{"compound": "Cu2 Rh1", "space_group": "P3̄m1", "method": "r²SCAN", "bandwidth of hyperbolic dispersion [eV]": 0.00, "mean ε2 over 800–2500 nm (interband only, no Drude term)": 46}
{"compound": "Sr2Ir4AlSi3", "space_group": "P-4m2", "method": "r²SCAN", "bandwidth of hyperbolic dispersion [eV]": 0.00, "mean ε2 over 800–2500 nm (interband only, no Drude term)": 35}
{"compound": "Al4 Au3 Sn1 Sr2", "space_group": "P4̄m2", "method": "r²SCAN", "bandwidth of hyperbolic dispersion [eV]": 0.00, "mean ε2 over 800–2500 nm (interband only, no Drude term)": 34}
{"compound": "I8 Li1 Sn3", "space_group": "R3̄m", "method": "r2SCAN+rVV10", "bandwidth of hyperbolic dispersion [eV]": 0.00, "mean ε2 over 800–2500 nm (interband only, no Drude term)": 0.62}